Within rev-vdW-DF2, IPSn<sub>2</sub> [#26] (-1.5% biaxial strain in the (100) plane) is found to have a distance from Sn to its farthest first-shell neighbor of 2.685 Å and a relative change in the (100) interplanar spacing of 1.198 %. Within PBE, CuNi<sub>2</sub>Sn [#38] is found to have a distance from Sn to its farthest first-shell neighbor of 2.735 Å. Ba<sub>2</sub>O<sub>6</sub>SnTi [#38] was studied in PBEsol, where its distance from Sn to its farthest first-shell neighbor equals 2.084 Å. ordered SnS<sub>0.5</sub>Se<sub>0.5</sub> [#25] (+0.75% uniaxial strain along [001]) was studied in PBE, where its distance from Sn to its farthest first-shell neighbor equals 3.271 Å and its average transverse strain equals -0.174 %. O<sub>8</sub>Sn<sub>3</sub>Zn<sub>2</sub> [#12] (at 4.5 GPa) was studied in PBEsol, where its distance from Sn to its farthest first-shell neighbor equals 2.111 Å and its dilatation ΔV/V equals -3.421 %. Within PBEsol, ordered Si<sub>0.5</sub>Sn<sub>0.5</sub> [#8] (+1% biaxial strain in the (001) plane) is found to have a distance from Sn to its farthest first-shell neighbor of 2.819 Å and a relative change in the (001) interplanar spacing of -0.784 %. Within r2SCAN, Sn5Ge4Si [Cm] (+1% uniaxial strain along [010]) is found to have a distance from Sn to its farthest first-shell neighbor of 2.834 Å and an average transverse strain of -0.218 %. Within PBEsol, ordered Sn<sub>1.5</sub>Ge<sub>1.5</sub>N<sub>4</sub> [#6] (+2% biaxial strain in the (001) plane) is found to have a distance from Sn to its farthest first-shell neighbor of 2.078 Å and a relative change in the (001) interplanar spacing of -1.574 %. SnZrTi2O8 [Pmm2] was studied in PBEsol, where its distance from Sn to its farthest first-shell neighbor equals 2.010 Å. Ag<sub>3</sub>Co<sub>3</sub>Sn<sub>2</sub> [#25] (+2% biaxial strain in the (100) plane) was studied in PBE, where its distance from Sn to its farthest first-shell neighbor equals 3.197 Å and its relative change in the (100) interplanar spacing equals -1.987 %. AuCu<sub>2</sub>Sn [#38] was studied in PBE, where its distance from Sn to its farthest first-shell neighbor equals 3.145 Å. Ag<sub>2</sub>CuSn [#25] was studied in PBEsol, where its distance from Sn to its farthest first-shell neighbor equals 2.975 Å.